(100)-oriented CuSrSeF surface (P4/nmm), CuSrSeF termination above CuSrSeF by r²SCAN => surface energy γ 0.65 J m⁻²
(001)-oriented Ga3Rh surface (Cmcm), Ga termination above RhGa by r²SCAN => surface energy γ 1.29 J m⁻²
(100)-oriented In4Se surface (I4/m), half a plane of Se termination above In by r2SCAN+rVV10 => surface energy γ 0.44 J m⁻²
(11-1)-oriented beta-Ni2P2O7 surface, 2 O termination above P by r2SCAN+U => surface energy γ 1.12 J m⁻²
(0001)-oriented SnCuLa surface (P6_3/mmc), half a plane of La termination above CuSn by r²SCAN => surface energy γ 1.20 J m⁻²
(010)-oriented Hf3CeO8 surface (P-1), O termination above O and O by r²SCAN => surface energy γ 1.27 J m⁻²
MgRh4 (I4/m), (110) surface, ending in half a plane of Mg over Rh by r²SCAN => surface energy γ 2.22 J m⁻²
(10-12)-oriented CuYSi surface (P6_3/mmc), CuSi termination above 2 Y by r²SCAN => surface energy γ 1.41 J m⁻²
BaHf(PO4)2 (C2/m), (11-2) surface, ending in O over O, O and PO by r²SCAN => surface energy γ 0.72 J m⁻²
(110)-oriented AgNTe2 surface (Cmmm), half a plane of Te termination above Ag, pattern: 1 of 2 that end so by r2SCAN+rVV10 => surface energy γ 0.27 J m⁻²
(21-30)-oriented VS surface (P6_3/mmc), S termination above 2 V, S and S by r²SCAN => surface energy γ 1.41 J m⁻²
(101)-oriented Ru4YB4 surface (I4_1/acd), B termination above Ru by r²SCAN => surface energy γ 2.41 J m⁻²